Calculated properties

1. Al2MgSe4 in I-42m: r²SCAN+rVV10 cell volume per atom 24.9 Å3/atom
2. GaKTe2 in Cc: r²SCAN+rVV10 cell volume per atom 35.0 Å3/atom
3. AlMnRh2 in Fm-3m: r2SCAN cell volume per atom 13.6 Å3/atom
4. F24Ge4Hg9Sc2 in P-1: r²SCAN+D4 cell volume per atom 15.5 Å3/atom
5. BeTeZr in P-3m1: r2SCAN cell volume per atom 21.5 Å3/atom
6. B2Ba2HgO6 in C2/m: r²SCAN0 cell volume per atom 13.9 Å3/atom
7. Mo4C15O4N3Cl8 in Amm2: r²SCAN+rVV10 cell volume per atom 14.0 Å3/atom
8. Cl2PbTeTl2 in I4/mmm: r²SCAN+rVV10 cell volume per atom 33.0 Å3/atom
9. FNdTe in P4/nmm: HSE06 cell volume per atom 22.3 Å3/atom
10. CoNiO2 in P2_1/m: r2SCAN cell volume per atom 9.6 Å3/atom
11. Cs2PdTe in Cmcm: HSE06 cell volume per atom 40.1 Å3/atom
12. PtVO4 in Pmc21: r²SCAN+U cell volume per atom 11.3 Å3/atom
13. ZnB4S7 in C2: r2SCAN cell volume per atom 14.9 Å3/atom
14. Ag2MgSnO4 in C2/m: r2SCAN cell volume per atom 13.4 Å3/atom
15. K2Se2Te in Cmc2_1: r²SCAN+rVV10 cell volume per atom 31.3 Å3/atom
16. S4Tm3 in I4/mmm: r²SCAN+rVV10 cell volume per atom 22.1 Å3/atom
17. GeIr2Te in Pmc2_1: r²SCAN+rVV10 cell volume per atom 17.6 Å3/atom
18. Be4CuMg in F-43m: PBEsol cell volume per atom 10.0 Å3/atom
19. AgAuGa2S4 in Pbam: r²SCANh cell volume per atom 22.0 Å3/atom
20. CuTe5 in C2/m: rev-vdW-DF2 cell volume per atom 28.2 Å3/atom
21. AgAl2LiTe4 in I-4: HSE06+D3 cell volume per atom 28.5 Å3/atom
22. BeLiN7Sc2Ti4 in R3m: r2SCAN cell volume per atom 9.4 Å3/atom
23. BaO7P2Pd in C2/c: r²SCAN+rVV10 cell volume per atom 14.1 Å3/atom
24. Cu2IrO5 in C2/c: r2SCAN cell volume per atom 10.3 Å3/atom